formula & symmetry & case & functional & remark & result \\
\hline
tetragonal Nb14VSn & P4/mmm, #123 & tantalum-for-niobium substitution (Ta_Nb) (site 3 of 5), site fraction 1/28 & optB88-vdW & - & electronic density of states near the Fermi level (within about 0.4 eV) 1.162 states/eV per atom \\
tetragonal NpOSe & P4/nmm, #129 & chlorine-for-selenium substitution (Cl_Se), site fraction 1/8 & DFT (PBEsol) & - & total spin magnetic moment of the cell 25 μB; largest on-site spin moment 2.785 μB \\
tetragonal Sr8Ag & I4/mmm, #139 & (100) surface, d_slab = 13.7 Å & hybrid DFT (HSE06) & doubtful: it includes the strain energy of another functional's geometry & E_surf 0.3 J m⁻² \\
monoclinic Ga5AlAs2Sb4 & Pm, #6 & neutral vacancy on the antimony sublattice (V_Sb) (site 3 of 4), 24-atom simulation cell, with respect to the elemental phases & DFT (PBEsol) & - & defect formation energy 2.6 eV \\